crystal, symmetry, functional, ΔE_f [eV atom⁻¹]
Ti2NbNi3Cu3Al3, No. 44, MACE-MPA-0 (machine-learned potential), -0.4